Calculated properties

non-crystalline In–Ga–Zn oxide with [In]:[Ga]:[Zn] = 1:3:6, Zn atom (bonded to 5 O; 3.38 Å from the defect) at an O vacancy (charge +2; the missing O was bonded to 2 Ga and 1 Zn; nearest metals Ga at 2.0 Å, Zn at 2.5 Å, Zn at 3.1 Å, Ga at 3.2 Å and Zn at 3.4 Å) by r2SCAN (remark: such values missed their lab check; a learned potential made the glass; includes a lasting rearrangement of the glass) -> QCC C_Q for Zn-67 -17.1 MHz, quadrupolar asymmetry parameter ηQ 0.67
amorphous In-Zn-O with In:Zn = 1:5, Zn atom (bonded to 4 O; 3.65 Å from the defect) at interstitial H (charge +1; as a hydroxyl; nearest metals Zn at 2.3 Å, Zn at 2.4 Å, In at 2.5 Å, In at 2.7 Å and Zn at 2.9 Å) by r2SCAN (remark: such values missed their lab check; a learned potential made the glass) -> QCC C_Q for Zn-67 13.1 MHz, quadrupolar asymmetry parameter ηQ 0.46
amorphous In-Zn-O with In:Zn = 1:3, Zn atom (bonded to 4 O at 1.91 to 2.10 Å), defect-free, quenched sample 7 by HSE06 on r²SCAN geometries (remark: such values missed their lab check; a learned potential made the glass) -> QCC C_Q for Zn-67 -23.8 MHz
amorphous Ga-Zn-O with Ga:Zn = 1:1, Zn atom (bonded to 5 O; to 4 O without the defect; 2.58 Å from the defect) at interstitial H (charge -1; as a hydroxyl; nearest metals Ga at 2.5 Å, Zn at 2.6 Å, Zn at 2.8 Å, Zn at 2.8 Å and Ga at 3.1 Å) by HSE06 on r²SCAN geometries (remark: such values missed their lab check; a learned potential made the glass; metals trap two of the electrons; includes a lasting rearrangement of the glass) -> QCC C_Q for Zn-67 28.0 MHz
amorphous In-Zn-O with In:Zn = 1:2, Zn atom (bonded to 5 O at 1.94 to 2.15 Å), defect-free, quenched sample 7 by r2SCAN (remark: such values missed their lab check; a learned potential made the glass) -> QCC C_Q for Zn-67 -8.7 MHz, quadrupolar asymmetry parameter ηQ 0.71
non-crystalline In–Ga–Zn oxide with [In]:[Ga]:[Zn] = 1:3:2, Zn atom (bonded to 4 O at 1.86 to 2.08 Å), defect-free, quenched sample 6 by r2SCAN (remark: such values missed their lab check; a learned potential made the glass) -> QCC C_Q for Zn-67 -22.1 MHz, quadrupolar asymmetry parameter ηQ 0.50
amorphous Ga-Zn oxide (Ga:Zn = 1:2), Zn atom (bonded to 4 O at 1.86 to 2.13 Å), defect-free, quenched sample 3 by HSE06 on r²SCAN geometries (remark: such values missed their lab check; a learned potential made the glass) -> QCC C_Q for Zn-67 -32.5 MHz
non-crystalline In–Ga–Zn oxide with [In]:[Ga]:[Zn] = 2:1:3, Zn atom (bonded to 4 O; to 5 O without the defect; 2.35 Å from the defect) at an O vacancy holding one H (charge -1; as H on metal; the missing O was bonded to 3 In and 1 Zn; nearest metals In at 2.0 Å, In at 2.1 Å, Zn at 2.4 Å, Zn at 3.2 Å and Zn at 3.2 Å) by r2SCAN (remark: such values missed their lab check; a learned potential made the glass; it may ionize in a larger cell; metals trap two of the electrons, and in HSE06 such forms are almost never as stable as charge +1; includes a lasting rearrangement of the glass) -> QCC C_Q for Zn-67 18.3 MHz, quadrupolar asymmetry parameter ηQ 0.89
amorphous Ga-Zn-O with Ga:Zn = 1:5, Zn atom (bonded to 4 O; 3.54 Å from the defect) at interstitial H (charge -1; as H on metal; nearest metals Zn at 1.7 Å, Zn at 1.7 Å, Zn at 2.2 Å, Zn at 2.8 Å and Zn at 3.4 Å) by HSE06 on r²SCAN geometries (remark: such values missed their lab check; a learned potential made the glass; usually not the lowest form at this charge) -> QCC C_Q for Zn-67 16.5 MHz
amorphous In-Ga-Zn oxide (In:Ga:Zn = 1:2:1), Zn atom (bonded to 4 O; 3.79 Å from the defect) at an O vacancy holding two H (charge +2; as one H on metal and a hydroxyl; the missing O was bonded to 2 In, 1 Ga and 1 Zn; nearest metals Zn at 2.0 Å, In at 2.2 Å, In at 2.3 Å, Ga at 2.5 Å and In at 3.4 Å) by HSE06 on r²SCAN geometries (remark: such values missed their lab check; a learned potential made the glass) -> QCC C_Q for Zn-67 40.9 MHz
non-crystalline In–Ga–Zn oxide with [In]:[Ga]:[Zn] = 5:1:6, Zn atom (bonded to 4 O at 1.91 to 2.13 Å), defect-free, quenched sample 7 by HSE06 on r²SCAN geometries (remark: such values missed their lab check; a learned potential made the glass) -> QCC C_Q for Zn-67 19.7 MHz
non-crystalline In–Ga–Zn oxide with [In]:[Ga]:[Zn] = 1:4:1, Zn atom (bonded to 4 O; 3.08 Å from the defect) at interstitial H (charge +1; as a hydroxyl; nearest metals Ga at 2.3 Å, In at 2.5 Å, In at 2.5 Å, Ga at 2.6 Å and Ga at 2.8 Å) by LAK on r²SCAN geometries (remark: such values missed their lab check; a learned potential made the glass) -> QCC C_Q for Zn-67 17.8 MHz